Compound; Space group; Theory; Result
Cr4InGaN2; #187; r2SCAN meta-GGA; "orbital-resolved DOS at EF for Cr 3d (eV⁻¹ per Cr atom) 0.41; orbital-resolved DOS at EF for In 5s (eV⁻¹ per In atom) 0.026; orbital-resolved DOS at EF for In 5p (eV⁻¹ per In atom) 0.12; orbital-resolved DOS at EF for Ga 4s (eV⁻¹ per Ga atom) 0.012; orbital-resolved DOS at EF for Ga 4p (eV⁻¹ per Ga atom) 0.090; orbital-resolved DOS at EF for N 2p (eV⁻¹ per N atom) 0.042"
TaFe5; #216; r2SCAN meta-GGA; "orbital-resolved DOS at EF for Ta 5d (eV⁻¹ per Ta atom) 0.56; orbital-resolved DOS at EF for Fe 3d (eV⁻¹ per Fe atom) 0.46"